LDA predicts that trigonal CsRb₃K₂As₂ (P3m1) has a computed HOMO-LUMO energy gap ΔE_HL of 0.000 eV.

PBEsol predicts that a neutral Sn-on-S antisite (site 4 of 4) in TiSnPt2S8 (P2/m) (24-atom cell) has a computed HOMO-LUMO energy gap ΔE_HL of 0.000 eV.

r2SCAN gives Bi-site Sb in tetragonal In₄BiTe₂ (I4₁/amd) (1 in 4) a computed HOMO-LUMO energy gap ΔE_HL of 0.000 eV.

PBEsol predicts that Cd-site Ga in orthorhombic Pb₃CdSeTe₃ (Pmmm) (1 in 4) has a computed HOMO-LUMO energy gap ΔE_HL of 0.000 eV.

DD-r²SCANH predicts that O-site P (site 1 of 4) in monoclinic SrGa₄O₇ (C2/c) (1 in 14) (remark: doubtful: a missing or small moment may come from starting with too little spin, or none) has a computed HOMO-LUMO energy gap ΔE_HL of 0.000 eV.

revPBE0 gives Cd-site vanadium in NaCl-type cadmium sulphide (6.25% V) a computed HOMO-LUMO energy gap ΔE_HL of 1.579 eV, a cell spin magnetic moment of 3 μB and a max. atomic spin moment m_s of 2.715 μB.

PBEsol gives Ge-site Pt in stannite copper zinc germanium sulfide (I4̄2m) (1 in 4) a computed HOMO-LUMO energy gap ΔE_HL of 0.000 eV.

MS-B86bl gives Te-site Sb (site 2 of 4) in monoclinic Hg₂ZnSTe₂ (Cm) (1 in 12) a computed HOMO-LUMO energy gap ΔE_HL of 0.000 eV.

r2SCAN predicts that a neutral Hg-on-Te antisite (site 3 of 6) in trigonal CdHg₅Te₆ (P3m1) (36-atom cell) has a computed HOMO-LUMO energy gap ΔE_HL of 0.000 eV.

SG4 gives P-site Ge (next to 4 In) in tetragonal In₄AlP₄Sb (I4̄m2) (1 in 12) a computed HOMO-LUMO energy gap ΔE_HL of 0.000 eV.

HSE06 gives Li substituting for Hg in zinc-blende HgSe (F-43m) (1 in 16) a computed HOMO-LUMO energy gap ΔE_HL of 0.000 eV.

PBEsol+D3(BJ) gives As substituting for Te (site 1 of 3) in Cd2Hg2STe3 (Pmm2) (1 in 12) a computed HOMO-LUMO energy gap ΔE_HL of 0.000 eV.

LDA predicts that a neutral missing S atom (site 1 of 2) in orthorhombic ordered CdS₀.₆Se₀.₄ (Immm) (30-atom cell) has a computed HOMO-LUMO energy gap ΔE_HL of 0.000 eV.

HSE06 predicts that a neutral As-on-Al antisite (site 1 of 4) in orthorhombic ordered Ga₀.₁₂₅Al₀.₈₇₅As (Amm2) (64-atom cell) has a computed HOMO-LUMO energy gap ΔE_HL of 0.937 eV.

r2SCAN gives Zn-site Cu in hexagonal BaZnPb (P6₃/mmc) (1 in 8) a computed HOMO-LUMO energy gap ΔE_HL of 0.000 eV.

PBEsol+D3(BJ) gives a neutral missing Ga atom (site 4 of 7) in triclinic Ga₇NP₂As₄ (P1) (28-atom cell) a computed HOMO-LUMO energy gap ΔE_HL of 0.000 eV.

HSE06 gives Nd substituting for La in LaCuO3 (Ama2) (1 in 6) a computed HOMO-LUMO energy gap ΔE_HL of 1.892 eV, a cell spin magnetic moment of 3 μB and a max. atomic spin moment m_s of 2.867 μB.

LDA predicts that a neutral Zr interstitial in TlCuZrSe3 (Cmcm) (36-atom cell) has a computed HOMO-LUMO energy gap ΔE_HL of 0.000 eV.

rVV10 gives Te-site I in monoclinic ordered GaTe₀.₂₅Se₀.₇₅ (P2₁/m) (1 in 4) a computed HOMO-LUMO energy gap ΔE_HL of 0.000 eV.

TASK gives Ge substituting for As (site 5 of 6) in In3Ga4PAs6 (Cm) (16.7% Ge) a computed HOMO-LUMO energy gap ΔE_HL of 0.000 eV.

GW (G₀W₀@r²SCAN) predicts that Mn-site Cr in triclinic MnBiAsO₅ (P1̄) (1 in 4) has a computed HOMO-LUMO energy gap ΔE_HL of 1.488 eV.

HSE06 predicts that Bi-site Sb (site 2 of 2) in trigonal RbKSn₂Bi₂ (P3m1) (1 in 8) has a computed HOMO-LUMO energy gap ΔE_HL of 0.179 eV.

WC gives As-site P (site 3 of 3) in rhombohedral ordered InAs₀.₈₇₅Sb₀.₁₂₅ (R3) (1 in 14) (remark: doubtful: the k-points may have missed a band edge, or a crossing of bands) a computed HOMO-LUMO energy gap ΔE_HL of 0.040 eV.

PBEsol0 predicts that O-site N (site 2 of 2) in monoclinic rhenium dioxide trifluoride (P2₁/c) (1 in 16) has a computed HOMO-LUMO energy gap ΔE_HL of 3.664 eV, a cell spin magnetic moment of 1 μB and a max. atomic spin moment m_s of 0.543 μB.